When Ni substituting for Ge in Ti4Si3Ge in Fmmm (1 in 4) is calculated with PBEsol, the substitution energy is -0.36 eV.